Computed values

At the r²SCAN+rVV10 level, the ligand transfer F* + SiBr(CH3)3 → Br* + SiF(CH3)3, which hands Br to a top La atom (originally bonded to 9 F) on LaF3 (0001) surface (1.33 nm² cell) (remark: not checked against measurements; includes a rearrangement after desorption) shows a product desorption energy of -0.28 eV. At the ωB97M-V//r²SCAN+rVV10 level, the etch step *Hf + *OH + HCl(g) → *Hf-Cl + H2O(g) (HCl turning OH into H2O) on amorphous HfO2 with 6.7 OH per nm² (1.19 nm² cell) (remark: not checked against measurements; a better way to the gas may need less; one patch of a glass that a learned potential made) shows a product desorption energy of 1.19 eV.